Calculations on zinc replacing gallium (Zn_{Ga}) in AgCuGa (P-6m2) (substitution level 1/12) with GGA-PBEsol (remark: doubtful) yield a substitution energy of -0.23 eV.
Calculations on Cd substituting for Ag in Ti8Co3Ag (P4/mmm) (1 in 4) with r²SCAN (remark: doubtful) yield a substitution energy of -0.08 eV.